Computed values

orthorhombic Y₂Rh₃Sn₅ (Cmc2₁), r2SCAN structure, axes a < c < b / HSE06 + Boltzmann transport with a constant mean free path (remark: the same calculation in r2SCAN missed its lab check; so anisotropic that a polycrystal's value can lie far from the mean) / 295 K ordinary Hall coeff. (low field, B along a, − for electrons, + for holes) 8.56 ×10⁻¹⁰ m³/C / 295 K ordinary Hall coeff. (low field, B along b, − for electrons, + for holes) 4.20 ×10⁻¹⁰ m³/C / ordinary weak-field Hall coefficient at 295 K with the field along the c axis (negative for electron-like carriers) 3.10 ×10⁻¹⁰ m³/C / ordinary Hall effect (OHE) coefficient averaged over orientations at 295 K (weak field, negative for electrons) 5.28 ×10⁻¹⁰ m³/C
Ge (germanium), V_Ge-Fᵢ complex, at the measured lattice, charge -2, spin 1/2, about C1 symmetry, nucleus: Ge with 4 Ge at 2.46 to 2.54 Å, 5.61 Å from the atom with the most spin / DD-PBE0 on HSE06 geometries (remark: probably depends on the cell's size; sensitive to the k-mesh; the isotropic part lacks core polarization) / ⁷³Ge isotropic HF parameter a -26.2 MHz / ⁷³Ge axial hyperfine parameter b (defined by A∥ = a + 2b) -2.70 MHz
clean (111) facet of Cu, reaction [C4H9S]* + Hf(NMe2)4 → NMe2* + [C4H9S]Hf(NMe2)3* (Hf(NMe2)4 = tetrakis(dimethylamido)hafnium) at a full inhibitor layer of diethyl sulfide (bound by Et2S → C4H9S* + ½ H2; 2.7 per nm²), 1.48 nm² cell, gas at 10 Pa / transition-state theory on rev-vdW-DF2//r2SCAN+rVV10 (remark: not checked against measurements; the product can fall back, so it assumes a further step that takes 1 s; with estimated vibrations) / log10 of the net rate per site in s⁻¹ at 150 °C, for this reaction in the absence of competing ones -30.6 / log10 of the net rate per site in s⁻¹ at 250 °C, for this reaction in the absence of competing ones -28.3 / log10 of the net rate per site in s⁻¹ at 350 °C, for this reaction in the absence of competing ones -26.7
gas-phase dissociation RhCp(CO)(NMe3)⁺ → RhCp(NMe3) + CO⁺ / ωB97M-V//ωB97X-D3(BJ) (remark: not checked against measurements) / reaction energy for dissociation at 0 K 10.21 eV
EtSH adsorbed on α-cristobalite SiO2(101) with 4.9 F per nm², coverage 0.61 per nm², intact / CCSD(T)-corrected RPA+rSE//r2SCAN+rVV10 (remark: not checked against measurements) / adsorption energy E_ads (negative = exothermic) -0.31 eV
β-Si3N4 (P63/m), Ge on Si's site next to interstitial H, charge +1, C1 symmetry, local vibrational mode: the 3rd highest of 4, a bend or wag of H across its bond to N / r2SCAN / fractional contribution of the defect's hydrogen atom to the kinetic energy of the mode 0.94 / fraction of the mode's kinetic energy on one N atom 1.07 Å from the defect H atom 0.04 / vibration angle of the defect's H atom with respect to the c-axis 89 deg
F atom elimination from SiF₂(OH) upon gas-phase electron capture to leave the SiF(OH)⁻ anion / PBE0-D3(BJ)//ωB97X-D3(BJ) (remark: not checked against measurements) / thermochemical threshold at 0 K 4.44 eV
baddeleyite-type hafnium(IV) oxide, Nb_Hf center, charge -1, spin 1, about C1 symmetry, nucleus: O with 3 Hf at 2.13 to 2.21 Å and 1 Nb at 2.22 Å, 2.22 Å from the atom with the most spin / r2SCAN on HSE06 geometries (remark: in a test radical the isotropic part was over 25% off the all-electron value) / a_iso(¹⁷O) -1.57 MHz / anisotropic part b of the ¹⁷O hyperfine interaction (A∥ = a_iso + 2b) -1.68 MHz
clean (0001) facet of Ru, HfCl4 adsorbed on a full inhibitor layer of (dimethylamino)trimethylsilane (bound by SiMe3(NMe2) → SiC5H14N* + ½ H2; 1.9 per nm²), less one molecule per cell,, 1.57 nm² cell, gas at 10 Pa / transition-state theory on rev-vdW-DF2//r2SCAN+rVV10 (remark: not checked against measurements; with estimated vibrations) / log10 θ_eq of the intact molecule at 250 °C, neglecting reactions 0.0
reaction ZrCl₂(OH)(g) → ZrCl₂(g) + OH(g) / ωB97M-V//ωB97X-D3(BJ) (remark: not checked against measurements) / bond cleavage energy at 0 K 5.70 eV
loss of one O atom from adsorbed CH₃O to the surface, forming CH₃* and O*, on Al-terminated Al₃Ti(110) / harmonic transition-state theory on optB88-vdW//rev-vdW-DF2 (remark: the same calculation in rev-vdW-DF2 missed its lab check on barriers) / log10 of the rate constant of the forward reaction in s⁻¹ at 200 °C 5.0 / log10 of the rate constant of the forward reaction in s⁻¹ at 300 °C 6.5 / log10 of the rate constant of the forward reaction in s⁻¹ at 400 °C 7.6 / log10 of the backward rate constant in site⁻¹ s⁻¹ at 300 °C and unit coverages -5.1
N₂H₄* dissociation to NH₂NH* + H* on CH₂CHCH₂/Rh(111) with 2.0 CH₂CHCH₂ species/nm², 1.01 nm² cell / harmonic transition-state theory on r2SCAN+rVV10//rev-vdW-DF2 (remark: the same calculation in rev-vdW-DF2 missed its lab check on clean surfaces' barriers; any barrier to entering the layer is left out; the slab's lower magnetic state isn't used) / log10 of the reactive sticking coefficient at 300 °C, neglecting site blocking by the layer 0.0
beta-Ga2O3 (C2/m), Ta on Ga's site, charge +2, on the Ga site with 6 O at 1.94 to 2.07 Å, atom: O with 2 Ga at 1.90 to 2.07 Å and 1 Ta at 1.92 Å, 1.9 Å from the defect / r2SCAN / net Bader charge on O in the ground state -1.24 e / Bader charge difference Δq of O (defective minus pristine crystal) 0.06 e
a regular Si-Si bond near the interface of SiO2 on Si0.75Ge0.25(001) strained to Si, 1.6 Å into the Si0.75Ge0.25 from interface 1, total charge 0, reaction: Si-Si + HCl → Si-Cl + H-Si / r2SCAN+rVV10 + transition-state theory with a kT/h prefactor (remark: one path at one site in one model; more than one step, with one saddle converged; not checked against measurements) / log10 k_f (k_f in s⁻¹, ZPE-corrected) at 125 °C -3.3 / log10 k_f (k_f in s⁻¹, ZPE-corrected) at 400 °C 3.6 / log10(k_rev/s⁻¹) with zero-point energy correction at 125 °C 2.7 / log10(k_rev/s⁻¹) with zero-point energy correction at 400 °C 7.1
amorphous InGaZnO4 of low density (5.53 g/cm³), O atom (of a hydroxyl; neighbours Ga at 1.98 Å (which has 5 O), Zn at 2.04 Å (5 O), Ga at 2.26 Å (5 O); H at 0.967 Å; 0.97 Å from the defect) at interstitial H (charge +1; as a hydroxyl; nearest metals Zn at 2.4 Å, Ga at 2.6 Å, Ga at 2.6 Å, In at 3.1 Å and Zn at 3.2 Å) / HSE06 on r2SCAN geometries (remark: such values missed their lab check; a learned potential made the glass) / C_Q (e²qQ/h) of ¹⁷O -6.29 MHz / electric-field-gradient (EFG) asymmetry η 0.54
gas-phase reaction SnCl3(NHtBu) → SnCl3(NH2) + Me2C=CH2 / ωB97M-V//PBE0-D3(BJ) (remark: not checked against measurements) / reaction enthalpy ΔH_r at T = 298 K 72.2 kJ/mol / Gibbs energy change on reaction at 298 K and 1 bar 14 kJ/mol / Gibbs energy change on reaction at 500 K and 1 bar -27 kJ/mol / Gibbs energy change on reaction at 700 K and 1 bar -67 kJ/mol